{"compound": "Ga₃AlP₂Sb₂", "space_group": "R3m, #160", "method": "SevenNet-0 (machine-learned potential)", "compression modulus [GPa]": 48}
{"compound": "PbGe8Si3", "space_group": "P3m1", "method": "DFT-PBEsol", "compression modulus [GPa]": 66}
{"compound": "Na₂LaBiS₄", "space_group": "P2/m, #10", "method": "SevenNet-l3i5 (machine-learned potential)", "compression modulus [GPa]": 38}
{"compound": "Y₂CuO₂", "space_group": "I4/mmm, #139", "method": "DFT-PBEsol", "compression modulus [GPa]": 82}
{"compound": "AuFeI₄", "space_group": "I4̄, #82", "method": "AM05", "remark": "not the ground state", "compression modulus [GPa]": 10}
{"compound": "CaFeBiHfO₆", "space_group": "R3, #146", "method": "MACE-MPA-0 (machine-learned potential)", "remark": "not the ground state", "compression modulus [GPa]": 133}
{"compound": "Ti₂Mo₂Pt", "space_group": "I4/mmm, #139", "method": "DFT-PBEsol", "compression modulus [GPa]": 220}
{"compound": "Ti₄InC₂S", "space_group": "P6̄m2, #187", "method": "DFT-PBEsol", "compression modulus [GPa]": 160}
{"compound": "ScAuO2", "space_group": "R-3m", "method": "DFT-PBEsol", "compression modulus [GPa]": 151}
{"compound": "MgZr2Al", "space_group": "P4/mmm", "method": "DFT-PBEsol", "compression modulus [GPa]": 90}
{"compound": "InGa₄Al₂As₇", "space_group": "R3m, #160", "method": "DFT-PBEsol", "compression modulus [GPa]": 67}
{"compound": "MgY₂Cu", "space_group": "P4mm, #99", "method": "DFT-PBEsol", "compression modulus [GPa]": 49}
{"compound": "Ga₆P₃AsSb₂", "space_group": "P3m1, #156", "method": "DFT-PBEsol", "compression modulus [GPa]": 67}
{"compound": "Bi2PbSnO6", "space_group": "R-3", "method": "DFT-PBEsol", "compression modulus [GPa]": 70}
{"compound": "HfCu₄Zn", "space_group": "F4̄3m, #216", "method": "DFT-PBEsol", "compression modulus [GPa]": 157}
{"compound": "ordered Be₂Si₀.₅Ge₀.₅", "space_group": "R3̄m, #166", "method": "DFT-PBEsol", "compression modulus [GPa]": 100}